DFT results

compound & system & functional & remark & E(heaped or upright) − E(flat-lying) [eV] \\
\hline
a 5-atom Ni cluster on monolayer MoTe2 & unreacted with the surface & rev-vdW-DF2 & the same calculation in r2SCAN+rVV10 missed its lab check; an atom lies within the surface; rests on an intact structure that is metastable against reacting with the surface; the flat form isn't level & -0.43 \\
Ti_6 on single-layer MoSe2 & without surface reaction & r2SCAN+rVV10 & this method missed its lab check; rests on an intact structure that is metastable against reacting with the surface & -0.81 \\
Re2 cluster on Pt(111) & without surface reaction & PBEsol & the same calculation in r2SCAN+rVV10 missed its lab check & 2.62 \\
Mg_2 supported on hydroxylated α-Al2O3 (0001) with 15.3 bridging OH/nm² & without surface reaction & PBEsol & the same calculation in r2SCAN+rVV10 missed its lab check; the flat form isn't level & 0.07 \\
Pd6 cluster on Al(111) & without surface reaction & PBEsol & the same calculation in r2SCAN+rVV10 missed its lab check; a larger cell may hold a lower, longer shape; rests on an intact structure that is metastable against reacting with the surface & 1.51 \\
Mn_n cluster (n = 6) on a clean wurtzite ZnO(10-10) slab & without surface reaction & HSE06+D3(BJ)//r2SCAN+rVV10 & the same calculation in r2SCAN+rVV10 missed its lab check; a larger cell may hold a lower, longer shape; the program warned about an electronic state; the flat form isn't level & 0.10 \\
cobalt cluster (n = 3) on a bare monoclinic-phase WO3(001) substrate & without surface reaction & r2SCAN+rVV10 & this method missed its lab check; may include a change of the surface itself; an atom lies within the surface & 0.62 \\
Sb_6 on clean InP(110) & without surface reaction & r2SCAN+rVV10 & this method missed its lab check & -0.53 \\
Re3 cluster on Cu(100) & without surface reaction & r2SCAN+rVV10 & this method missed its lab check & 1.12 \\
a 3-atom Pt cluster on β-Si3N4(10-10) with 4.5 NH2 and 4.5 NH per nm² & unreacted with the surface & r2SCAN+rVV10 & this method missed its lab check; may include a change of the surface itself & 0.22 \\
a 6-atom Co cluster on bare rutile TiO2(110) & unreacted with the surface & HSE06+D3(BJ)//r2SCAN+rVV10 & the same calculation in r2SCAN+rVV10 missed its lab check; another search's cluster is lower in this method; the program warned about an electronic state; depends on the slab's thickness & 0.60 \\
Mn6 cluster on Mo(110) & without surface reaction & r2SCAN+rVV10 & this method missed its lab check & 1.41 \\